DFT results

- tiemannite (mercury selenide): r²SCAN+rVV10 net magnetic moment μ 0.00 μB per atom
- Nb₂ZrC₃ [#71]: r2SCAN net magnetic moment μ 0.00 μB per atom
- InCd₂CuSe₄ [#121]: r²SCAN+rVV10 net magnetic moment μ 0.00 μB per atom
- Ac₂C₂Te [#15]: r2SCAN net magnetic moment μ 0.00 μB per atom
- BiInTi₆ [#38]: PBEsol net magnetic moment μ 0.00 μB per atom
- CsLiSO₃·2H₂O [#8]: r2SCAN net magnetic moment μ 0.00 μB per atom
- Sc₂Na₂Sb₂O [#139]: r2SCAN net magnetic moment μ 0.00 μB per atom
- BaMo4Sb2O16 [C2/c]: r²SCAN+rVV10 net magnetic moment μ 0.00 μB per atom
- AlFeMn [#129]: r2SCAN net magnetic moment μ 0.00 μB per atom
- AlSiCN [#31]: r2SCAN net magnetic moment μ 0.00 μB per atom
- indium niobate [#13]: r2SCAN net magnetic moment μ 0.00 μB per atom
- La4SbSe3 [I4/mmm]: r²SCAN+rVV10 net magnetic moment μ 0.00 μB per atom
- L12 triiron aluminide [#221]: r2SCAN net magnetic moment μ 1.80 μB per atom; vs experiment: Fe3Al (Fm-3m): saturation moment per atom = 1.3 μB
- cesium metaphosphate [#62]: HSE06 net magnetic moment μ 0.00 μB per atom
- AlNb₂B₆ [#191]: r2SCAN net magnetic moment μ 0.00 μB per atom
- cubic zirconium vanadate [#205]: r²SCAN+U net magnetic moment μ 0.00 μB per atom
- ZrHfN [#31]: r2SCAN net magnetic moment μ 0.00 μB per atom
- Y₃Te₂ [#62]: r2SCAN net magnetic moment μ 0.00 μB per atom
- W₂MgO₆ [#31]: r²SCAN+U net magnetic moment μ 0.00 μB per atom
- V₁₂Ag₅O₃₂ [#8]: r2SCAN (remark: the magnetic order is undecided) net magnetic moment μ 0.02 μB per atom
- CuFe₅Hf₆ [#71]: r2SCAN net magnetic moment μ 0.00 μB per atom
- Ca3LaCr2Ti2O12 [P1]: HSE06 net magnetic moment μ 0.00 μB per atom
- Ni₃V₃Nb₆C₂ [#44]: r2SCAN net magnetic moment μ 0.00 μB per atom
- Ni₂MgO₃ [#164]: r2SCAN net magnetic moment μ 0.00 μB per atom